Calculations on KBa<sub>3</sub> (space group No. 225) with r²SCAN+D4 yield an average DOS within approximately ±0.4 eV of the Fermi level of 1.520 states/eV per atom.
Calculations on Ga4As3N (space group P-43m) with PBEsol (remark: doubtful) yield an average DOS within approximately ±0.4 eV of the Fermi level of 0.107 states/eV per atom.